Simulation summary

a freestanding Hf₀.₅Zr₀.₅O₂ membrane with (101) faces and 8 cation layers, derived from the tetragonal P42/nmc polymorph (hkl relative to a 3.6 Å × 3.6 Å × 5.2 Å cell, alternating Hf and Zr cation planes, each surface covered with 4 H₂O per 45 Å² cell) was studied in r2SCAN+rVV10 (remark: the same calculation in HSE06 missed its lab check; sensitive to the arrangement of H; the k-mesh can miss a band edge), where its ionisation potential from the bulk valence band maximum averaged over the two faces equals 5.80 eV.
a freestanding HfO₂ membrane with (101) faces and 6 cation layers, derived from the polar oIII polymorph (Pca2_1) (P ∥ c, 1×2 cell, 1 O²⁻ moved (P− face → P+ face) per 73 Å²) was studied in r2SCAN+rVV10 (remark: the same calculation in HSE06 missed its lab check; the k-mesh can miss a band edge), where its ionisation energy from the bulk band edge (polarisation's positive face) equals 7.02 eV and its depth of the bulk valence band maximum below the vacuum level of the negative polar face equals 6.75 eV.
Within r2SCAN+rVV10, a freestanding ZrO₂ membrane with (110) faces and 2 cation layers, derived from the tetragonal P42/nmc polymorph (indices defined for lattice constants 3.6, 3.6, 5.2 Å, nothing adsorbed, not allowed to lower its symmetry) (remark: not checked against measurements; keeps its phase only while its symmetry is held; the k-mesh can miss a band edge) is found to have a mean IE of the two faces of 6.06 eV, an electron affinity E_vac − EC (avg. of both sides) of 3.54 eV and a calculated electronic band gap (counting any surface states) of 2.52 eV.
Within r2SCAN+rVV10, the 6-cation-layer rutile (P42/mnm) TiO₂(101) slab in vacuum (2×1 in-plane cell, uptake of 3 H₂O per face per 50 Å²) (remark: not checked against measurements; sensitive to the arrangement of H; the k-mesh can miss a band edge) is found to have an ionization energy (IE) on the side with the higher vacuum energy of 6.33 eV, an ionization energy (IE) on the side with the lower vacuum energy of 6.26 eV, an E_vac − E_CBM at the surface with the higher vacuum level of 3.90 eV, a lower-vacuum-level-side electron affinity of 3.83 eV and a calculated electronic band gap (counting any surface states) of 2.43 eV.
a free-standing (10-10) film of 6 cation layers cut from wurtzite (P63mc) GaN (2×1 cell, with 5 H2O taken up on each face per 33 Å² cell) was studied in one-shot HSE06 on r2SCAN+rVV10 orbitals and geometries (remark: this method missed its lab check; some molecules are loosely bound and turn easily; sensitive to the arrangement of H; the k-mesh can miss a band edge), where its ionisation potential from the bulk valence band maximum averaged over the two faces equals 7.51 eV.
Within one-shot HSE06 on r2SCAN+rVV10 orbitals and geometries, a (001) slab in vacuum with 7 cation layers cleaved from bulk θ-Al₂O₃ (space group C2/m) (indices in the a, b, c = 11.8, 2.9, 5.6 Å setting, adsorbate-free) (remark: not checked against measurements; the k-mesh can miss a band edge) is found to have an ionization energy (IE) on the side with the higher vacuum energy of 9.48 eV, an ionization energy (IE) on the side with the lower vacuum energy of 7.71 eV, an E_vac − E_CBM at the surface with the higher vacuum level of 4.79 eV, a lower-vacuum-level-side electron affinity of 3.02 eV and a calculated electronic band gap (counting any surface states) of 4.68 eV.
an unsupported (2̄01) thin film of β-phase (C2/m) Ga₂O₃ with a thickness of 6 cation layers (Miller indices referred to a 12.2 × 3.0 × 5.8 Å cell, 2×1 surface cell, 2 H₂O adsorbed per 45 Å² cell on each surface) was studied in one-shot HSE06 on r2SCAN+rVV10 orbitals and geometries (remark: not checked against measurements; sensitive to the arrangement of H; the k-mesh can miss a band edge), where its mean IE of the two faces equals 8.38 eV, its electron affinity E_vac − EC (avg. of both sides) equals 4.39 eV and its calculated electronic band gap (counting any surface states) equals 3.97 eV.